Sr-Ca-Sn compound Sr₅CaSn₁₀ in Amm2 by r2SCAN → average distance from Ca to its 9 nearest neighbors 3.491 angstrom